Computed values

Formula & Symmetry & Method & Result & expt. \\
\hline
Pd-Bi compound PdBi & P4̄3m & DFT-r2SCAN & crystallographic density Dx 11.75 g/cm^3; atomisation energy per atom 3.34 eV/atom; Fermi-level density of states 0.555 per eV per atom & PdBi (sobolevskite, P63/mmc): density 11.88 g/cm³ (X-ray density) \\
cesium iron fluoride CsFe₂F₆ & Imma & DFT-HSE06 & maximum on-site magnetic moment 4.10 μ_B; spontaneous magnetization 0.00 T; magnetic energy difference ΔE = E_other − EFM (lowest-energy other order) -38 meV per magnetic atom & - \\
cesium lithium tungsten oxide CsLiWO₄ & F4̄3m & DFT-HSE06 & mean atomic volume 21.7 A^3/atom & - \\
strontium ruthenium technetium oxide Sr₂RuTcO₆ & Cmcm & DFT-r2SCAN & largest altermagnetic splitting between spin-up and spin-down bands 0.07 eV; average altermagnetic spin splitting 0.013 eV; energy by which the lowest altermagnetic ordering is favored over its best non-AM competitor 27.1 meV per magnetic atom & - \\